indium aluminum gallium arsenide (In3AlGaAs5) [Cm] by HSE06@PBE -> calculated smallest direct gap 0.848 eV
tungsten arsenide (W2As3) [C2/m], ε_[100] = +1.6%, uniaxial by PET-OMat-S (machine-learned potential) -> energy relative to the unstrained cell 1.800 meV/atom, uniaxial stress, positive in tension 2.000 GPa
sodium calcium lanthanum iodide (NaCaLaI6) [P312] by HSE06@PBE (remark: doubtful) -> calculated band gap 6.1 eV
gallium aluminum antimonide (Ga5AlSb6) [Cm] by PET-OMat-S+D3(BJ) (machine-learned potential) -> lowest optical phonon at the zone centre (negative if imaginary) 40.95 cm⁻¹
K3Cu3As2 [R-3m], -3% biaxial strain in the (0001) plane by SevenNet-0 (machine-learned potential) -> volume 24 Å³ per atom
magnesium tin zinc oxide (Mg4SnZnO6) [P2/m], at a pressure of 4 GPa by PBEsol+D3(BJ) -> hole mass (harmonic mean over directions) 1.616 m_e
CdZnGe2O6 [R3] by GGA-PBE (remark: doubtful) -> lattice constant c 14.65 Å
intermetallic AgZr2 [I4/mmm] by DFT-LDA (remark: without LO-TO splitting) -> top optical phonon 204 cm⁻¹
ε-iron monosilicide, [001] axis strained by +2.4%, remaining dimensions unchanged by GGA-PBE -> energy relative to the unstrained cell 6.888 meV/atom, uniaxial stress, positive in tension 8.230 GPa
Ga2BAs3 [P3m1] by r²SCAN -> volume 20 Å³ per atom
HgZn2S3 [P3m1], -1% biaxial strain in the (0001) plane by r²SCAN -> mean electron mass 0.15 electron masses
FeB-type hafnium monosilicide [Pnma] by GGA-PBE -> longest distance from Si to its first shell of neighbours 2.893 Å